First-principles data

HfSc2P2 (Immm, orthorhombic); MACE-MPA-0 (machine-learned potential); bulk modulus 80 GPa
AlNbO4 (aluminium niobate) (Pnc2, orthorhombic), +0.8% uniaxial strain parallel to [100]; DFT (r2SCAN); computed band gap 3.53 eV
Mg2CdSe2Te (Cmc21), -3% uniaxial strain along [100], other dimensions held; DFT (PBEsol); lowest optical phonon at the zone centre (negative if imaginary) 33.49 cm⁻¹; mean electronic relative permittivity 5.870; long-wavelength refractive index (mean over directions) 2.423
TiTa4 (R-3m), -3.6% biaxial strain in the (0001) plane; hybrid DFT (HSE06) (remark: without LO-TO splitting); highest zone-center phonon frequency 179 cm⁻¹
AgLa2Mg (Fm-3m, cubic); AM05; density of states within about 0.2 eV of the Fermi level 1.262 states/eV per atom; mean Fermi velocity 3.032 10⁵ m/s
Al5Nb (Amm2, orthorhombic); HSE03; volume 16.3 Å³ per atom
CdSnO3 (cadmium metastannate) (Cmcm, orthorhombic); AM05; lowest optical phonon at the zone centre (negative if imaginary) 66.99 cm⁻¹
Sc2SeO (R-3m, rhombohedral); SOGGA; lowest optical phonon at the zone centre (negative if imaginary) 190.9 cm⁻¹
InHf3 (Pm-3n, cubic), P = 6 GPa; MACE-MPA-0 (machine-learned potential) (remark: without LO-TO splitting); highest zone-center phonon frequency 165 cm⁻¹
N2S3O (Cc, monoclinic); r²SCAN+D3(BJ); lowest optical phonon at the zone centre (negative if imaginary) 58.55 cm⁻¹
Zn3PbSe4 (R3m, rhombohedral); DFT (LDA); hole mass (harmonic mean over directions) 0.432 m_e
LaPd4Zn (Cmmm), -4.5% biaxial strain in the (100) plane; DFT (r2SCAN) (remark: without LO-TO splitting); highest zone-center phonon frequency 271 cm⁻¹